| Compound | Space group | Functional | Incompressibility [GPa] |
|---|---|---|---|
| GaTlCl₂F₄ | #12 | DFT-PBEsol | 25 |
| Ru₃ZrB | #221 | SevenNet-l3i5 (machine-learned potential) | 236 |
| Sc2ZnAl3 | Pmm2 | DFT-PBEsol | 89 |
| CrIr5 | Cmmm | MACE-MPA-0 (machine-learned potential) | 378 |
| TiTe₃ | #11 | rVV10 | 35 |
| Rb2AuBr | R-3m | GAM | 12 |
| CaSF | C2/m | SOGGA | 66 |
| Cs2Cd2F4BrCl | I4mm | SevenNet-0 (machine-learned potential) | 25 |
| Ga₃InSb₂As₂ | #160 | PET-OMat-S (machine-learned potential) | 48 |
| Al₂MgSr | #160 | SevenNet-l3i5 (machine-learned potential) | 42 |
| NbHfVC₃ | #164 | DFT-PBEsol | 292 |
| Sn₃Si₂Ge₂C₃ | #8 | MACE-MPA-0 (machine-learned potential) | 82 |